triclinic In<sub>3</sub>Ga<sub>5</sub>NAs<sub>7</sub> (P1) | r²SCAN | energy of mixing from Ga8NAs7 and In8NAs7 in the R3 structure: 42.70 meV/atom